Within r²SCAN+U, NiBF6 (P-1) is found to have a maximum on-site magnetic moment of 1.03 Bohr magnetons, a J$_{s}$ of 0.00 T and a lowest energy among non-FM spin configurations, referenced to FM of -1 meV per magnetic atom.
CrNb12O10 (P4/mmm) was studied in r2SCAN, where its maximum on-site magnetic moment equals 3.06 Bohr magnetons, its J$_{s}$ equals 0.00 T, its absolute spin polarisation at the Fermi level equals 0.00 % and its lowest energy among non-FM spin configurations, referenced to FM equals -7.1 meV per magnetic atom.
Within r²SCAN+U, NaCu2O3 (Cmmm) is found to have a maximum on-site magnetic moment of 0.36 Bohr magnetons, a J$_{s}$ of 0.00 T, an absolute spin polarisation at the Fermi level of 0.00 % and a lowest energy among non-FM spin configurations, referenced to FM of -19.6 meV per magnetic atom.
Within r²SCAN+U, Cs$_{4}$Mn$_{3}$(AsF$_{6}$)F$_{9}$ (#129) is found to have a maximum on-site magnetic moment of 4.28 Bohr magnetons, a J$_{s}$ of 0.00 T and a lowest energy among non-FM spin configurations, referenced to FM of -18 meV per magnetic atom.
Within r2SCAN, CuHf6O13 (P-1) is found to have a maximum on-site magnetic moment of 0.64 Bohr magnetons, a J$_{s}$ of 0.00 T and a lowest energy among non-FM spin configurations, referenced to FM of -52.5 meV per magnetic atom.
Within r²SCAN+rVV10, the gallium tantalum telluride Ga$_{2}$TaTe$_{5}$ (#11) (remark: the magnetic order is undecided) is found to have a maximum on-site magnetic moment of 0.12 Bohr magnetons, a J$_{s}$ of 0.01 T and an absolute spin polarisation at the Fermi level of 52 %.
YbCuO2 (P4/mmm) was studied in r2SCAN (remark: the magnetic order is undecided), where its maximum on-site magnetic moment equals 0.46 Bohr magnetons, its J$_{s}$ equals 0.12 T, its absolute spin polarisation at the Fermi level equals 89 % and its lowest energy among non-FM spin configurations, referenced to FM equals 0.0 meV per magnetic atom.
Mn$_{2}$Pt intermetallic (#65) was studied in r2SCAN, where its maximum on-site magnetic moment equals 3.93 Bohr magnetons, its J$_{s}$ equals 0.00 T, its absolute spin polarisation at the Fermi level equals 0.00 % and its lowest energy among non-FM spin configurations, referenced to FM equals -179 meV per magnetic atom.